Calculated properties

Calculations on the gas-phase dissociation C6H5F⁺ → C6H4F⁺ (SMILES Fc1[c]cccc1) + H (parent molecule: fluorobenzene) with ωB97M-V//ωB97X-D3(BJ) (remark: not checked against measurements) yield an energy change on dissociation at 0 K of 4.79 eV.

Calculations on the gas-phase dissociation PO2⁺ → PO⁺ + O with ωB97M-V//ωB97X-D3(BJ) (remark: not checked against measurements) yield an energy change on dissociation at 0 K of 2.61 eV.

Calculations on the gas-phase dissociation HfCl4(SMe2)⁺ → HfCl3(SMe2) + Cl⁺ with ωB97M-V//ωB97X-D3(BJ) (remark: not checked against measurements) yield an energy change on dissociation at 0 K of 9.10 eV.

With ωB97M-V//ωB97X-D3(BJ), we obtain for the gas-phase dissociation SeO2F⁺ (rearranged) → SeOF + O⁺ (remark: not checked against measurements) an energy change on dissociation at 0 K of 5.49 eV.

With ωB97M-V//ωB97X-D3(BJ), we obtain for the gas-phase dissociation NiCpH⁺ (rearranged) → NiH⁺ + Cp (remark: not checked against measurements; unsure, as CCSD(T) disagrees) an energy change on dissociation at 0 K of 4.33 eV.

Calculations on the gas-phase dissociation Hf(NEt2)3⁺ (rearranged) → Hf(NEt2)2⁺ (rearranged) + NEt2 with ωB97M-V//ωB97X-D3(BJ) (remark: not checked against measurements) yield an energy change on dissociation at 0 K of 4.48 eV.

Calculations on the dissociation of Co(CO)(NO)(OH<sub>2</sub>)⁺ into Co(CO)(OH<sub>2</sub>) and NO⁺ in the gas phase with ωB97M-V//ωB97X-D3(BJ) (remark: not checked against measurements; spin-contaminated) yield an energy change on dissociation at 0 K of 4.34 eV.

With ωB97M-V//ωB97X-D3(BJ), we obtain for anion dissociation (IrO<sub>2</sub>Cl<sub>2</sub>⁻ → IrO<sub>2</sub>Cl⁻ + Cl, gas phase) (remark: not checked against measurements; unsure, as CCSD(T) disagrees) an energy change on dissociation at 0 K of 2.83 eV.

Calculations on the fragmentation pathway [ScOCl]⁺ → ScO + [Cl]⁺ (gas phase) with ωB97M-V//ωB97X-D3(BJ) (remark: not checked against measurements) yield an energy change on dissociation at 0 K of 8.22 eV.

Calculations on NH<sub>2</sub> elimination from gaseous HfF(NH<sub>2</sub>)⁺ yielding HfF⁺ with ωB97M-V//ωB97X-D3(BJ) (remark: not checked against measurements; spin-contaminated) yield an energy change on dissociation at 0 K of 4.53 eV.

Calculations on gas-phase fragmentation of the GeO⁻ anion to Ge⁻ and atomic O with ωB97M-V//ωB97X-D3(BJ) (remark: not checked against measurements) yield an energy change on dissociation at 0 K of 5.68 eV.

Calculations on the gas-phase dissociation B(vinyl)3⁻ → B(vinyl)2⁻ + C2H3 with ωB97M-V//ωB97X-D3(BJ) (remark: not checked against measurements) yield an energy change on dissociation at 0 K of 4.69 eV.

Calculations on the gas-phase dissociation Al(C5Me5)Me2⁺ → AlMe2⁺ + C5Me5 with ωB97M-V//ωB97X-D3(BJ) (remark: not checked against measurements) yield an energy change on dissociation at 0 K of 2.43 eV.

Calculations on the gas-phase H-loss channel [SiHFBrI]⁺ → [SiFBrI]⁺ + H with ωB97M-V//ωB97X-D3(BJ) (remark: not checked against measurements) yield an energy change on dissociation at 0 K of 1.62 eV.

With ωB97M-V//ωB97X-D3(BJ), we obtain for the gas-phase Br-loss channel [TiBr<sub>3</sub>]⁺ → [TiBr<sub>2</sub>]⁺ + Br (remark: not checked against measurements; unsure, as CCSD(T) disagrees) an energy change on dissociation at 0 K of 2.71 eV.

With ωB97M-V//ωB97X-D3(BJ), we obtain for the gas-phase Cl-loss channel [ZrH<sub>2</sub>Cl]⁺ → [ZrH<sub>2</sub>]⁺ + Cl (remark: not checked against measurements) an energy change on dissociation at 0 K of 4.73 eV.